First-principles data

When monoclinic BrClCs2I2Sn (C2/m, #12) is calculated with DFT-PBEsol, the mixing energy relative to Cs2SnCl2I2 and Cs2SnBr2I2 in the I4/mmm structure is 1.692 meV atom⁻¹. When monoclinic Br3ClCs4I4Sn2 (C2/m, #12) is calculated with DFT (LDA), the mixing energy relative to Cs2SnCl2I2 and Cs2SnBr2I2 in the I4/mmm structure is 1.096 meV atom⁻¹.